SiCl2 adsorbed on bare Ge(100), with buckled dimers (p(2×2)), coverage 0.78 per nm², intact; r2SCAN+rVV10; shortest bond from adsorbate Si to surface Ge 2.46 Å; largest change in Si-Cl bond length on adsorption -0.017 Å